reaction Ru(Me-amd)2(CO)2* → Ru(Me-amd)(CO)2* + Me-amd* on Ru(10-15) precovered with 23.6 B per nm², 1.69 nm² cell, Me-amd: N,N'-dimethylacetamidinate
functional: RPBE//rev-vdW-DF2
remark: the search may have missed a lower arrangement of the layer; the barrier may be too low, as DFT didn't follow the whole path; it binds differently on the clean surface; the clean surface's cell may differ in width
energy of the transition state less that on the clean surface, both relative to the gas: 2.35 eV

surface reaction N2O* → NO* + N* over Rh(111) at a Me-amd coverage of 2.5 per nm², 1.57 nm² cell, Me-amd: N,N'-dimethylacetamidinate
functional: r2SCAN+rVV10//rev-vdW-DF2
remark: the same calculation in rev-vdW-DF2 missed its lab check on clean surfaces' barriers; the slab's lower magnetic state isn't used; the clean surface's cell may differ in width
energy of the transition state less that on the clean surface, both relative to the gas: -0.24 eV

Ir(CH2CHCH2)(CO)3* → Ir(CH2CHCH2)(CO)2* + CO* on CH2CHCH2-precovered Ir(111) (3.1 CH2CHCH2/nm²), 1.61 nm² cell
functional: r2SCAN+rVV10//rev-vdW-DF2
remark: the same calculation in rev-vdW-DF2 missed its lab check on clean surfaces' barriers; the clean surface's value is doubtful; it binds differently on the clean surface
energy of the transition state less that on the clean surface, both relative to the gas: 0.88 eV

AlH3(N(CH3)3)(a) → AlH3(a) + N(CH3)3(a) over Mo (110) at a Cl precoverage of 8.0 per nm², 1.12 nm² cell
functional: RPBE//rev-vdW-DF2
remark: the barrier may be too high, as the path starts above the reactants' lowest state; the layer rearranges into a higher form than its reference, and a lower one may exist; the clean surface was searched harder than the layer; only an estimate, as no saddle converged
energy of the transition state less that on the clean surface, both relative to the gas: 2.35 eV